First-principles data

When a selenium-for-phosphorus substitution (next to 3 Al and 1 Ga) in AlGa2P3 [P6_3mc, hexagonal] (on 1 of 18 sublattice sites) is calculated with DFT (PBEsol), the calculated widest DOS gap near the Fermi level EF is 1.201 eV and the calculated ε(lowest unoccupied) − ε(highest occupied) is 0.000 eV.
When GaB4P5 [Cm, monoclinic] is calculated with GFN1-xTB (tight binding), the calculated widest DOS gap near the Fermi level EF is 1.170 eV and the calculated ε(lowest unoccupied) − ε(highest occupied) is 1.170 eV.
When CdMg4S5 [Cm, monoclinic] is calculated with HSE06@PBE, the calculated widest DOS gap near the Fermi level EF is 3.188 eV and the calculated ε(lowest unoccupied) − ε(highest occupied) is 3.188 eV.
In the lab, Si0.5Ge0.5 (alloy, amorphous) shows an optical gap of 1.43 eV (film, hydrogenated a-Si,Ge:H, about 50 at.% Ge, magnetron sputtered, Tauc plot). When SiGe [P6_3/mmc, hexagonal] is calculated with DFT (PBE), the calculated widest DOS gap near the Fermi level EF is 0.406 eV and the calculated ε(lowest unoccupied) − ε(highest occupied) is 0.406 eV.
We ran DFT (LDA) on an indium-for-gallium substitution (next to 4 As) in Al2Ga3P3As2 [Cm, monoclinic] (on 1 of 9 sublattice sites) and found that its calculated widest DOS gap near the Fermi level EF is 1.014 eV and its calculated ε(lowest unoccupied) − ε(highest occupied) is 1.014 eV.
We ran PBE+D3 on a tin-for-aluminum substitution (site 5 of 5) in Al5InN6 [Cm, monoclinic] (on 1 of 15 sublattice sites) and found that its calculated widest DOS gap near the Fermi level EF is 2.216 eV and its calculated ε(lowest unoccupied) − ε(highest occupied) is 0.000 eV.
When a neutral hydrogen interstitial defect in calcite-type GaBO3 [R-3c, rhombohedral] (supercell of 40 atoms) is calculated with DFT (LDA), the calculated widest DOS gap near the Fermi level EF is 4.077 eV and the calculated ε(lowest unoccupied) − ε(highest occupied) is 0.000 eV.
When neutral antisite zinc on the mercury sublattice in ZnHgS2 [R3m, rhombohedral] (supercell of 28 atoms) is calculated with DFT (PBE), the calculated widest DOS gap near the Fermi level EF is 0.490 eV and the calculated ε(lowest unoccupied) − ε(highest occupied) is 0.490 eV.
When an antimony-for-platinum substitution (site 1 of 3) in a sheet of Pt4SSe7 (on 1 of 8 sublattice sites) is calculated with hybrid DFT (HSE06), the calculated widest DOS gap near the Fermi level EF is 1.123 eV, the calculated ε(lowest unoccupied) − ε(highest occupied) is 0.550 eV and the largest local magnetic moment (spin contribution) is 0.111 μ_B.
We ran PBE+D3(BJ) on In2SeS [P-6m2] and found that its calculated widest DOS gap near the Fermi level EF is 0.514 eV and its calculated ε(lowest unoccupied) − ε(highest occupied) is 0.514 eV.
When a neutral scandium-site vacancy in InScN2 [P4/mmm, tetragonal] (supercell of 32 atoms) is calculated with hybrid DFT (HSE06), the calculated widest DOS gap near the Fermi level EF is 1.286 eV, the calculated ε(lowest unoccupied) − ε(highest occupied) is 0.000 eV and the largest local magnetic moment (spin contribution) is 0.133 μ_B.
We ran DFT (PBEsol) on an aluminum-for-tin substitution (site 2 of 2) in Sn2GeSiO8 [Pm, monoclinic] (25% Al substitution) and found that its calculated widest DOS gap near the Fermi level EF is 1.721 eV and its calculated ε(lowest unoccupied) − ε(highest occupied) is 0.000 eV.